DFT results

Task: estimate the r2SCAN result for Cu2Y2O2TeS in P4mm.
Answer: u_rms of Y along c at 298 K 0.082 Å, u_rms,⊥c(Y, 298 K) 0.074 Å, u_rms of Cu along c at 298 K 0.133 Å, u_rms,⊥c(Cu, 298 K) 0.144 Å, u_rms of O along c at 298 K 0.092 Å and u_rms,⊥c(O, 298 K) 0.074 Å

Task: estimate the r2SCAN result for Cr2NaCs3O8 in P-3m1.
Answer: u_rms of O along c at 298 K 0.183 Å and u_rms,⊥c(O, 298 K) 0.176 Å

Q: What does r2SCAN+rVV10 give for RbVSe2 in Fddd?
A: The square root of the a-axis mean-square displacement of Se at 298 K is 0.131 Å, the √⟨u_b²⟩ of Se at 298 K is 0.159 Å and the u_rms of Se along c at 298 K is 0.152 Å.

Task: estimate the r2SCAN+rVV10 result for ordered BaSe0.75S0.25 in R-3m.
Answer: u_rms of Ba along c at 298 K 0.101 Å, u_rms,⊥c(Ba, 298 K) 0.099 Å, u_rms of Se along c at 298 K 0.104 Å, u_rms,⊥c(Se, 298 K) 0.103 Å, u_rms of S along c at 298 K 0.107 Å and u_rms,⊥c(S, 298 K) 0.105 Å

Task: estimate the r2SCAN+U result for barium manganese tantalate in P-3m1.
Answer: u_rms of O along c at 298 K 0.090 Å and u_rms,⊥c(O, 298 K) 0.090 Å

Q: What does r2SCAN give for CaAlGeF in P4/nmm?
A: The u_rms of F along c at 298 K is 0.112 Å and the u_rms,⊥c(F, 298 K) is 0.100 Å.

Task: estimate the r2SCAN+rVV10 result for CuBiSrSe3 in P2_1/m.
Answer: square root of the a-axis mean-square displacement of Sr at 298 K 0.112 Å, √⟨u_b²⟩ of Sr at 298 K 0.095 Å, u_rms of Sr along c at 298 K 0.116 Å, square root of the a-axis mean-square displacement of Bi at 298 K 0.108 Å, √⟨u_b²⟩ of Bi at 298 K 0.098 Å and u_rms of Bi along c at 298 K 0.117 Å

Q: What does r2SCAN+rVV10 give for BaPb2C2O6F2 in R-3m?
A: The u_rms of Ba along c at 298 K is 0.089 Å, the u_rms,⊥c(Ba, 298 K) is 0.137 Å, the u_rms of Pb along c at 298 K is 0.098 Å, the u_rms,⊥c(Pb, 298 K) is 0.097 Å, the u_rms of C along c at 298 K is 0.111 Å and the u_rms,⊥c(C, 298 K) is 0.084 Å.